Simulation summary

HSE06 on r2SCAN geometries predicts that an O atom (bonded to 3 In and 1 Zn; 2.57 Å from the defect) at an O vacancy (charge +2; the missing O was bonded to 1 In, 1 Ga and 2 Zn; nearest metals Zn at 1.6 Å, In at 2.3 Å, Zn at 2.3 Å, Ga at 2.7 Å and In at 3.4 Å) in amorphous InGaZnO$_{4}$ quenched at 270 K/ps (remark: such values missed their lab check; a learned potential made the glass) has a ¹⁷O quadrupolar coupling constant C_Q of 2.86 MHz.